Simulation summary

When the aqueous conversion of [AgBr(H2O)2] (distorted T-shaped, singlet) to [AgBr(H2O)] (linear, singlet) (balanced by liquid water) is calculated with ωB97M-V/SMD//B3LYP-D4 with no outer waters (remark: not checked against measurements), the standard free energy change ΔG° at 25 °C is -3.3 kJ/mol.
When the band of the Sn-O stretch of OH bonded to Sn (one mode per cell) at the reacting site after the step Sn-O-H* + HfCl4 → Sn-O-HfCl3* + HCl (earlier: SnCl4 binds at O-H and loses Cl as HCl, then H2O replaces the grafted group's Cl with OH, releasing HCl (three times)) on α-cristobalite SiO2(101) with a single-silanol density of 4.9 nm⁻² (1.6 nm² cell) is calculated with DFT (PBEsol) (remark: not checked against measurements; the product may have lower forms), the IR intensity per cell with the field normal to the surface is 18 km/mol.
We ran DFT (PBEsol) on diffusion of the pair of substitutional Mo and a vacancy on Al sites along the Σ3 (112)[1-10] symmetric tilt grain boundary in CsCl-type IrAl (remark: not checked against measurements; not relaxed in its magnetic state) and found that its Em along [1-10] is 3.00 eV.
We ran RPBE on r2SCAN+rVV10 geometries on an isolated Mn atom on suspended defect-free single-layer 2H-WSe2, strained 6% biaxially in tension (remark: the same calculation in r2SCAN+rVV10 missed its lab check) and found that its Eb at the lowest-energy site, relative to the free atom (positive = bound) is 1.52 eV and its energy at the top of the pass-through barrier, relative to the atom far from the sheet is -0.06 eV.
We ran HSE06 on r2SCAN geometries on an O atom (bonded to 1 Ga and 2 Zn; 3.53 Å from the defect) at an O vacancy (charge 0; the missing O was bonded to 1 In and 2 Ga; nearest metals In at 1.3 Å, Ga at 1.8 Å, Ga at 2.4 Å, In at 3.3 Å and Zn at 3.5 Å) in amorphous In-Ga-Zn-O (In:Ga:Zn = 2:3:1) (remark: such values missed their lab check; a learned potential made the glass) and found that its ¹⁷O C_Q is 4.89 MHz.
When N2 adsorbed on Ir(111) precovered with 1.9 (EtCp) per nm² (1.61 nm² cell) is calculated with rev-vdW-DF2 (remark: this method missed its lab check on clean surfaces; the clean surface's cell may differ in width), the change in adsorption energy relative to the clean surface (positive = weaker binding) is 0.12 eV.
When vacancy-mediated migration of osmium in WC (tungsten carbide) in P-6m2, No. 187 (on C's site, paired with a vacancy of C) is calculated with r2SCAN meta-GGA (remark: not checked against measurements; the host rearranges differently round the pair and the lone vacancy), the vacancy–solute binding energy, positive for attraction is 1.46 eV.
When N migration by the interstitial mechanism in W2C in P-31m (at rest N takes a site of C and pushes that atom out, in the fastest direction, within the (001) plane) is calculated with r2SCAN+rVV10 + harmonic transition-state theory on rescaled r2SCAN geometries and vibrations (remark: not checked against measurements; the lowest interstitial has a host atom off its site, which may take a high barrier to reach; in the undisturbed crystal it would dissolve less, bind to vacancies more strongly and perhaps move faster; one saddle of the network is mostly a move of host atoms, with an assumed prefactor; most of the impurity would be trapped at vacancies, so a measured diffusivity would be lower; reaching this path from the most stable site may cost more), the log₁₀[D(100 °C)/(m² s⁻¹)] is -21.0, the log₁₀[D(400 °C)/(m² s⁻¹)] is -14.9, the log₁₀[D(800 °C)/(m² s⁻¹)] is -12.1, the diffusion Ea (local Arrhenius slope, 400 °C) is 1.00 eV and the log10 of the diffusion pre-exponential factor D0 (m²/s) at 400 °C is -7.4.